- CdSe(001) slab (space group Fm-3m), 11.3 Å film: PET-OMat-S (machine-learned potential) surface energy 0.21 J/m²
- HfMoN<sub>2</sub>(11-20) slab (space group P-6m2), 4.5 Å film: PBE (remark: doubtful: it includes the strain energy of another functional's geometry) surface energy 1.60 J/m²
- GeSe2 (space group I-42d), (110) surface, 12.9 Å film: LDA (remark: doubtful: it includes the strain energy of another functional's geometry) surface energy 0.64 J/m²
- In<sub>2</sub>AlSb<sub>2</sub>As(11-20) slab (space group P3m1), 11.1 Å film: LDA (remark: doubtful: it includes the strain energy of another functional's geometry) surface energy 0.58 J/m²
- Hf<sub>4</sub>CN<sub>2</sub>(100) slab (space group I-4m2), 11.3 Å film: PET-OMAD-S (machine-learned potential) surface energy 1.63 J/m²
- CoNiCu(11-20) slab (space group P3m1), 3.7 Å film: RPBE (remark: doubtful: it includes the strain energy of another functional's geometry) surface energy 2.13 J/m²
- TiMo<sub>2</sub>Si<sub>6</sub>(001) slab (space group C222), 12.9 Å film: PBE (remark: doubtful: it includes the strain energy of another functional's geometry) surface energy 2.12 J/m²
- Si<sub>2</sub>CGe(11-20) slab (space group R3m), 8.4 Å film: PBEsol (remark: doubtful: the cells may differ in a second way, such as a distortion that only some of them made, so their differences needn't come from the stated change) surface energy 0.63 J/m²